Calculated properties

Compound	Symmetry	System	Theory	Density of states within about 0.4 eV of the Fermi level [states/eV per atom]
Ca2LaAlN	P4/mmm	neutral Ca-on-La antisite, 30-atom cell	HSEsol+SOC	0.568